Compound; Symmetry; Case; Theory; Remark; Result
MgCdZn2O4; Pm; -; MACE-MPA-0 (machine-learned potential); -; mean atomic volume 13 Å³ per atom
α-alane (AlH3); -; (0001) biaxial strain, ε = -2.4%; GGA-PBE; -; electron effective mass m* 0.32 m₀
InScAl2N4; P3m1; at a pressure of 6 GPa; r²SCAN; without LO-TO splitting; top zone-centre optical mode 803 cm^-1
SnPtS2Se2; P3m1; -; PBE+D3(BJ); -; "cell length a 3.695 angstrom; unit-cell edge length c 22.02 angstrom; D_calc 6.836 g/cm³; mean nearest-neighbor separation 2.540 angstrom"